First-principles data

r2SCAN+rVV10 gives the band of the O-H stretch of OH bonded to Ir and Si (one mode per cell) at the reacting site after the step O-H* + Ir(EtCp)(cod) → O-Ir(cod)* + EtCpH (cod = 1,5-cyclooctadiene) on α-cristobalite SiO₂(101) slab bearing 4.9 single silanols (≡Si-OH) per square nanometer of surface (1.6 nm² surface cell) (remark: not checked against measurements; the product may have lower forms) an absolute IR intensity A per cell (E-field perpendicular to the surface) of 17 km/mol. r2SCAN+rVV10 predicts that the band of the bend of CH bonded to two C and Ru (mixed with the skeletal bend at CH bonded to two C and Ru; the 6th highest in wavenumber of 6 such; 5 modes per cell) at the reacting site after the step Si-H* + RuCp2 → Si-Ru(C5H5)* + CpH on dimerized Si(100) slab (2×1 reconstruction, one terminal H per dimer atom) (1.2 nm² surface cell) (remark: not checked against measurements; the product may have lower forms) has an absolute IR intensity A per cell (E-field perpendicular to the surface) of 15 km/mol.